Relaxed structures from a DFT study of Be on Si's site next to Mg on Si's site in SiC (P63mc); 4H polytype, on the Si site with 4 C at 1.88 to 1.89 Å

They can include metastable forms, forms that only their symmetry keeps from distorting, and reference structures, such as a clean host or a free molecule. Many lattices were held, and may come from another functional. Learned potentials proposed many of the starting structures, and made any amorphous part.

A supercell with the defect (1 Be, 80 C, 1 Mg and 78 Si atoms, charge -2), relaxed in r2SCAN:
160
Lattice="-6.1558 10.6622 0 7.6948 -2.6655 -10.0772 -12.3116 -5.3311 0" pbc="T T T"
Si -1.52 -2.667 -10.072
Si -7.676 -2.606 -10.069
Si -4.602 -2.641 -10.074
Si -3.083 -0.023 -10.067
Be -6.212 0.155 -9.985
C -6.155 -5.322 -8.192
C -3.077 -5.325 -8.187
C -4.613 -2.654 -8.187
C -1.533 -2.663 -8.186
C 1.539 -2.665 -8.193
C 4.613 -2.661 -8.191
C -7.688 -2.649 -8.186
C -9.236 0.007 -8.191
C -6.164 0.014 -8.155
C -3.077 0 -8.181
C 0 0.002 -8.19
C 3.079 0.008 -8.191
C -10.779 2.67 -8.189
C -7.698 2.67 -8.188
C -1.538 2.663 -8.186
C 1.544 2.669 -8.189
C -6.153 5.328 -8.187
C -3.082 5.324 -8.189
C -0.003 5.331 -8.19
C -4.621 2.653 -8.011
Si -4.617 -6.215 -7.561
Si 0.001 -3.564 -7.559
Si -6.152 -3.543 -7.56
Si -3.079 -3.547 -7.559
Si -7.669 -0.855 -7.566
Si -4.65 -0.858 -7.571
Si -1.545 -0.885 -7.555
Si 1.537 -0.888 -7.564
Si 4.618 -0.883 -7.563
Si -9.226 1.782 -7.567
Si -0.002 1.783 -7.561
Si 3.086 1.79 -7.561
Si -7.689 4.435 -7.562
Si -1.545 4.437 -7.563
Si 1.545 4.451 -7.566
Si -3.082 7.098 -7.568
Si -0.002 7.108 -7.565
Si -6.147 1.765 -7.54
Si -3.098 1.785 -7.539
Si -4.619 4.411 -7.544
C -7.696 -6.217 -5.672
C -9.232 -3.554 -5.668
C -6.154 -3.558 -5.66
C -3.079 -3.554 -5.664
C -10.772 -0.889 -5.669
C -7.7 -0.892 -5.66
C -4.614 -0.886 -5.658
C -1.538 -0.891 -5.659
C 1.535 -0.889 -5.672
C -12.316 1.777 -5.674
C -9.233 1.775 -5.669
C 0.004 1.778 -5.662
C -10.774 4.442 -5.666
C -7.692 4.442 -5.662
C -1.541 4.442 -5.662
C -6.159 7.108 -5.663
C -3.085 7.109 -5.677
C -6.174 1.775 -5.623
C -3.059 1.766 -5.633
C -4.617 4.461 -5.639
Si -10.767 2.66 -5.053
Si -1.55 7.997 -5.058
Si -6.157 -5.338 -5.024
Si -10.767 -2.664 -5.041
Si -7.693 -2.661 -5.041
Si -4.616 -2.659 -5.039
Si -1.54 -2.668 -5.037
Si -9.228 -0.003 -5.044
Si -6.16 0.001 -5.036
Si -3.078 -0.003 -5.03
Si -0.001 0 -5.039
Si 3.074 -0.002 -5.043
Si -7.694 2.663 -5.03
Si -4.618 2.665 -5.048
Si -1.537 2.664 -5.031
Si -9.229 5.328 -5.042
Si -6.153 5.332 -5.032
Si -3.082 5.336 -5.037
Si 0.002 5.33 -5.049
Si -4.62 7.997 -5.04
C -9.248 -5.339 -3.174
C -10.769 -2.666 -3.151
C -7.691 -2.667 -3.165
C -4.62 -2.671 -3.16
C -12.301 0.001 -3.164
C -9.226 -0.006 -3.154
C -0.006 0 -3.152
C -13.876 2.657 -3.191
C -10.76 2.65 -3.179
C -9.227 5.319 -3.165
C -3.073 5.336 -3.151
C -4.623 7.996 -3.157
C -6.152 -0.007 -3.141
C -3.078 -0.006 -3.14
C -7.696 2.665 -3.14
C -4.611 2.667 -3.144
C -1.533 2.671 -3.143
C -12.319 5.313 -3.121
C -6.155 5.331 -3.144
C -7.7 7.991 -3.147
Si -10.774 -4.447 -2.514
Si -7.728 -4.443 -2.503
Si -12.305 -1.771 -2.518
Si -9.224 -1.783 -2.516
Si -6.155 -1.789 -2.517
Si -3.085 -1.784 -2.51
Si -13.838 0.899 -2.528
Si -10.761 0.882 -2.528
Si -7.689 0.884 -2.518
Si -4.615 0.889 -2.518
Si -1.542 0.891 -2.516
Si -12.324 3.487 -2.532
Si -9.238 3.55 -2.522
Si -15.393 3.555 -2.491
Si -6.152 3.554 -2.518
Si -3.074 3.564 -2.518
Si -10.754 6.212 -2.502
Si -7.696 6.212 -2.511
Si -4.612 6.226 -2.517
Si -6.16 8.883 -2.515
C -13.804 0.856 -0.669
C -12.376 3.2 -0.708
C -14.027 6.302 -0.694
C -10.633 6.272 -0.685
C -10.821 -4.432 -0.622
C -12.308 -1.767 -0.624
C -9.239 -1.756 -0.622
C -6.156 -1.784 -0.623
C -10.743 0.86 -0.632
C -7.683 0.89 -0.623
C -4.616 0.9 -0.622
C -1.555 0.905 -0.622
C -9.236 3.549 -0.627
C -15.421 3.574 -0.638
C -6.152 3.561 -0.622
C -3.07 3.583 -0.621
C -7.665 6.213 -0.619
C -4.606 6.236 -0.624
C -9.235 8.901 -0.617
C -6.174 8.89 -0.622
Si -10.77 -2.663 0
Si -7.706 -2.686 -0.008
Si -13.849 -2.647 -0.002
Si -6.151 -0.007 -0.004
Si -3.082 0.008 -0.001
Si -0.02 0.006 -0.003
Si -16.908 2.698 -0.009
Si -7.695 2.668 -0.002
Si -4.614 2.681 0
Si -15.406 5.329 -0.017
Mg -12.367 5.264 -0.012
Si -9.23 5.341 -0.008
Si -6.137 5.342 0
Si -10.77 7.968 -0.009
Si -7.701 7.996 -0.004
